## a-InGaZnO₄ at a low density of 5.53 g/cm³, O atom (neighbours Ga at 1.96 Å (which has 4 O), In at 2.21 Å (5 O), In at 2.21 Å (5 O), In at 2.23 Å (6 O)), defect-free, melt-quenched sample 8, broadened by 1 eV, energy scale aligned to the experimental peak of ZnO
LAK with a full core hole on r2SCAN geometries results
remark: not checked against measurements; a learned potential made the glass
O K-edge absorption cross section at the 1st of 4 peaks: 1.16 Mb
O K-edge XANES peak height (absolute cross section, 2nd of 4 peaks): 0.75 Mb
O K-edge absorption cross section at the 3rd of 4 peaks: 0.69 Mb
σ_abs at the 4th of 4 O K-edge maxima: 0.39 Mb

## gallium zinc oxide (amorphous, 2 Ga per 1 Zn), O atom (neighbours Ga at 1.89 Å (which has 4 O), Ga at 1.91 Å (4 O), Ga at 1.92 Å (4 O), Zn at 2.41 Å (4 O)), defect-free, melt-quenched sample 7, broadened by 1 eV, energy scale aligned to the experimental peak of ZnO
r2SCAN with a full core hole results
remark: not checked against measurements; a learned potential made the glass
O K-edge absorption cross section at the 1st of 2 peaks: 1.78 Mb
O K-edge XANES peak height (absolute cross section, 2nd of 2 peaks): 0.92 Mb